First-principles data

formula & symmetry & system & functional & substitution energy [eV] \\
\hline
InN$_6$Sc$_4$Y & P3m1 & titanium-for-scandium substitution (TiSc) (site 3 of 4), 1 of 12 replaced & PET-MAD-S 1.6+D3(BJ) (machine-learned potential) & 0.6 \\